We ran CCSD(T)//ωB97X-D3(BJ) on the gas-phase dissociative ionization e⁻ + SiMe2Br → SiMeBr⁺ + CH3 + 2 e⁻ (remark: not checked against measurements) and found that its thermochemical onset at 0 K is 10.88 eV. When the reaction W(CO)6 → W(CO)5* + CO at a full inhibitor layer of aniline (bound by aniline + OH* → C6H6N* + H2O; 4.5 per nm²) on amorphous Al2O3 with 7.2 OH per nm² (1.11 nm² cell) is calculated with r²SCAN+rVV10 (remark: not checked against measurements; from a constrained structure, not a true saddle; one patch of a glass that a learned potential made; the slab has a lower form), the apparent barrier (transition state vs. separated reactants) is 6.88 eV, the reaction barrier from the adsorbed state is 7.23 eV and the ΔE‡ shift of the TS level by the inhibitor (inhibited − uninhibited, best site on each) is 6.35 eV. When scission of surface-bound SiH₃OH into surface-bound SiH₃ and OH on Mo(111) is calculated with RPBE//rev-vdW-DF2 (remark: not checked against measurements), the reaction energy E_rxn, non-interacting separate adsorbates is -1.35 eV. We ran DD-PBE0 on HSE06 geometries on the H-vacancy pair (Hᵢ–Vac_As) in zinc-blende GaAs (F4̄3m) (charge +1, spin 1/2, about Cs symmetry, nucleus: As with 4 Ga at 2.45 Å, 6.22 Å from the atom with the most spin) (remark: this charge is never the stable one; the isotropic part lacks core polarization) and found that its ⁷⁵As isotropic hyperfine coupling constant a_iso is 53.7 MHz and its ⁷⁵As dipolar hyperfine coupling A_dip (A∥ = A_iso + 2A_dip) is 5.25 MHz.